Computed values

| crystal | case | theory | result |
|---|---|---|---|
| otherwise clean Ge(001)-2×1 with an in-plane strain of +1.5% | reaction SiH2* → SiH* + H* (decomposition of an adsorbed fragment; the group's H moves to a surface Ge atom that is two bonds from its site) bridging the two atoms of one dimer (Ge and Ge), in-plane supercell area 2.64 nm² | r²SCAN+rVV10 | H-Ge bond length of the newly formed bond in the product 1.54 Å |
| Ge-terminated Si(001)-(2×1), clean apart from the reaction site, with Ge as the top atomic layer | reaction PHC(CH3)3* → PC(CH3)3* + H* (decomposition of an adsorbed fragment; the group's H moves to a surface Ge atom that is three or more bonds from its site, and its P atom bonds to a surface Ge atom that is two bonds from its site) at the two atoms of one dimer (Ge-PHC(CH3)3 and Ge-H), in-plane supercell area 2.36 nm² | r²SCAN+rVV10 | H-Ge bond length of the newly formed bond in the product 1.54 Å; P-Ge bond length of the newly formed bond in the product 2.48 Å |